Computed values

According to DFT-LDA, an atomically thin sheet of W₃S₅Se (Cm) (thickness 1 layer) (remark: doubtful: it includes the strain energy of another functional's geometry) has a formation energy of -0.91 eV/atom.
At the GGA-PBE level, Hf₄CN₃ (C2/m) shows a formation energy of -1.62 eV/atom.
According to r²SCAN, GeSi₃ (Pmc2₁) has a formation energy of 0.02 eV/atom.
According to MACE-MPA-0 (machine-learned potential), Li18SbAs5 (P-62m) has a formation energy of -0.69 eV/atom.